crystal & case & method & remark & bond strength (BDE, 0 K) [eV] \\
\hline
gas-phase dissociation Cu(acac)(C2H4) → Cu(acac) + C2H4 & acac: acetylacetonato & B2GP-PLYP-D3(BJ)//ωB97X-D3(BJ) & not checked against measurements & 1.71 \\